Q: What does r2SCAN give for Fe₈Rh₃Pd (Immm)?
A: The D_calc is 9.20 g/cm3, the signed distance to the hull of all other phases (positive above) is 38 meV/atom, the energy of cohesion is 4.95 eV per atom and the Fermi-level density of states is 0.55 per eV per atom.

Task: estimate the r²SCAN+U+rVV10 result for Mn2HfSnO6 (R3).
Answer: K0 164 GPa

Q: What does r2SCAN give for MnCuP (R-3m)?
A: The K0 is 94 GPa.

Task: estimate the r²SCAN+rVV10 result for Cu₂TaO₄ (P2₁/c).
Answer: average volume per atom 13.4 A^3/atom

Task: estimate the r²SCAN+rVV10 result for Co2GaTaS6 (P21/m).
Answer: formation energy -0.76 eV per atom

Q: What does r2SCAN give for Pd₃Ge₂O₅ (P2/c)?
A: The D_calc is 8.12 g/cm3, the signed distance to the hull of all other phases (positive above) is 81 meV/atom, the energy of cohesion is 4.55 eV per atom and the Fermi-level density of states is 0.33 per eV per atom.

Q: What does r2SCAN give for the (001) surface of Mn2FeS3 (P4/nmm)?
A: The specific surface energy is 0.18 J m-2.

Q: What does r2SCAN give for Zn₃InSi (Pm)?
A: The signed distance to the hull of all other phases (positive above) is 48 meV/atom and the Fermi-level density of states is 0.28 per eV per atom.

Task: estimate the r²SCAN+U+rVV10 result for PtTiSF₆ (P-1).
Answer: average volume per atom 14.9 A^3/atom

Task: estimate the HSE06 result for CuZn₂FeO₄ (P-3m1).
Answer: computed energy band gap 1.72 eV

Q: What does HSEsol give for Li3In3Sn5 (P-43m)?
A: The computed energy band gap is 0.00 eV.

Q: What does r2SCAN give for Mn6GeSi (P4/mmm)?
A: The D_calc is 7.19 g/cm3, the signed distance to the hull of all other phases (positive above) is 0 meV/atom, the energy of cohesion is 3.71 eV per atom and the Fermi-level density of states is 0.43 per eV per atom.

Task: estimate the r2SCAN result for Pd₅Ag₂Si₃ (P1).
Answer: total magnetic moment per atom 0.00 μB/atom

Task: estimate the r2SCAN result for BaIn₂ZrSe₆ (C2/m).
Answer: formation energy -1.24 eV per atom

Q: What does r2SCAN give for Co₂PdPtGe₂ (P2₁/m)?
A: The largest local moment is 1.02 μB, the net magnetization is 0.23 T, the modulus of the electron spin polarization P(EF) is 45 % and the min(E_non-FM) − EFM is 11 meV per magnetic atom.

Task: estimate the r2SCAN result for Y2Co2Pd (I4/mmm).
Answer: largest local moment 1.77 μB, net magnetization 0.00 T, modulus of the electron spin polarization P(EF) 0.00 % and min(E_non-FM) − EFM -4 meV per magnetic atom